Simulation summary

r2SCAN+SOC predicts that Cs$_2$NaLuF$_6$ (Fm-3m, no. 225) has a volume of 18 Å³/atom.
DFT-HSE06 gives AuRh (P-6m2) a calculated band gap of 0.0 eV.
DFT-PBEsol gives CuTaO$_3$ (R-3, no. 148) a hole mass (harmonic mean over directions) of 3.814 m_e.
vdW-DF gives BaMg$_2$Si$_2$ (I4/mmm, no. 139) a formation energy of -0.4 eV/atom.
PET-MAD-S 1.6 (machine-learned potential) predicts that Ti$_2$CN$_4$ (P-3m1, no. 164) has a shear modulus (Hill average) of 27.99 GPa, a Young's modulus (Hill average) of 79.85 GPa, an elastic constant C11 of 205.1 GPa, an elastic constant C12 of 179.0 GPa, an elastic constant C13 of 120.6 GPa and an elastic constant C33 of 400.7 GPa.
EAM (force field) gives Ti$_2$Pt$_3$ (C2/m, no. 12) a shear modulus (Hill average) of 39.31 GPa, a Young's modulus (Hill average) of 110.4 GPa, a Poisson's ratio (Hill average) of 0.404, a longitudinal speed of sound in a polycrystal of 4.129 km/s, a transverse speed of sound in a polycrystal of 1.657 km/s and an elastic Debye temperature of 222.7 K.
DFT-PBEsol predicts that Ag$_3$Rh (P6$_3$/mmc, no. 194) has a resistivity from phonons at 300 K (in the basal plane) of 11.88 μΩ cm, a resistivity from phonons at 300 K (along c) of 26.68 μΩ cm, an electron-phonon coupling constant λ of 0.168 and an electrons' mean free path at 300 K of 14.92 nm.
DFT-PBEsol gives Mo2CuRh (I4/mmm) a bulk modulus of 258 GPa.